Computed values

1. adsorbed Ta(C2H5)Cl4 on Al-terminated Al3Ta(110): rev-vdW-DF2 shortest bond from adsorbate Ta to surface Ta 3.01 Å, shortest bond from adsorbate Ta to surface Al 3.10 Å, shortest bond from adsorbate Cl to surface Al 2.32 Å, Ta-C bond length within the adsorbate 2.31 Å, C-C bond length within the adsorbate 1.52 Å, longest Ta-Cl bond length within the adsorbate 2.52 Å